First-principles data

Formula & Symmetry & Theory & Result \\
\hline
LaCu2Pt3 & Cmmm & MACE-MPA-0 (machine-learned potential) & lowest optical phonon at the zone centre (negative if imaginary) 57.62 cm⁻¹ \\
tetragonal Pd4RuCo3Si4 & I-42m & BEEF-vdW & density of states within about 0.4 eV of the Fermi level 0.815 states/eV per atom; spin polarisation near the Fermi level -40.55 %; largest spin moment on one atom 0.855 μB \\
cubic NiAgV6 & Pm-3 & DFT-HSE06 & calculated band gap 0.0 eV \\
tetragonal GaRuV & I4mm & DFT-r2SCAN & resistivity from phonons at 300 K (in the basal plane) 22.70 μΩ cm; resistivity from phonons at 300 K (along c) 28.61 μΩ cm; electron-phonon coupling constant λ 0.259; electrons' mean free path at 300 K 7.417 nm \\